Computed values

In in place of one Al atom 4.2 Å below the Al/Ru-terminated RuAl(110) surface
functional: rev-vdW-DF2
In z-coordinate relative to the top atoms of the clean slab (positive towards vacuum): -4.19 Å
shift of In from its lattice site: 0.03 Å
closest indium–ruthenium contact distance: 2.65 Å
closest indium–aluminum contact distance: 2.99 Å
net Bader charge of In: 0.44 e
largest host-lattice atomic displacement u_max: 0.11 Å